O transport along the (101̄2)/[12̄10] symmetric tilt grain boundary in hexagonal close-packed Ti
functional: RPBE
remark: the same calculation in r2SCAN missed its lab check; not relaxed in its magnetic state
migration barrier of the interstitial O (along [1-210]): 1.27 eV
migration barrier of the interstitial O (along [10-1-1]): 1.53 eV